How well do first-principles methods describe B1-MoN (Fm-3m)?

Band gap: calculated: PBEsol 0.00 eV; optB86b-vdW 0.00 eV; HSE03 0.00 eV; optB88-vdW 0.00 eV; AM05 0.00 eV; r2SCAN+rVV10 0.00 eV; PBE+D2 0.00 eV; TPSS 0.00 eV; revPBE 0.00 eV; HSE06 0.00 eV; GAM 0.00 eV; PBE 0.00 eV; LDA 0.00 eV; r²SCAN 0.00 eV | lab: 0 eV (B1, a metal, no gap)